DFT results

crystal & space group & case & functional & result \\
\hline
W4Os8Ga3Sn & I4/mmm & - & DFT-PBEsol & E_f 0.10 eV/atom \\
tetragonal Sc4RuPd3(110) surface & P4/mmm, no. 123 & film 11.3 angstroms in thickness & DFT-r2SCAN & calculated VBM–CBM gap 0.00 eV \\
tetragonal AuAg2In(100) surface & I-4m2, no. 119 & film 6.3 angstroms in thickness & MS1 & work function 4.29 eV \\
cubic MnCoPtZn & F-43m, no. 216 & Mn_Pt (q = 0), cell size N_atoms = 32 & DFT-r2SCAN & mean outward relaxation of the nearest neighbours around the defect 0.006 Å; maximum host-atom displacement Δr_max 0.033 Å \\
tetragonal MgC2(100) surface & P42/mnm, no. 136 & film 11.8 angstroms in thickness & DFT-PBEsol & electron affinity 4.28 eV \\
hexagonal RuIr2Co9 & P-6m2, no. 187 & Fe_Co (site 5 of 5), 11.1% Fe doping & DFT (LDA) & density of states N(E) averaged over approximately EF ± 0.4 eV 1.272 states/eV per atom; spin polarization near the Fermi level -5.49 %; M_tot per cell 11.43 Bohr magnetons; maximum local spin moment 1.637 Bohr magnetons \\
monoclinic Ga2In8AsP3Sb6 & Pm, no. 6 & - & PET-MAD-S 1.6 (machine-learned potential) & bulk elastic modulus 50 GPa \\
trigonal Li2UN2 & P-3m1, no. 164 & P_N, 1-in-18 replacement & PET-OMat-S (machine-learned potential) & energy of substitution 1.70 eV \\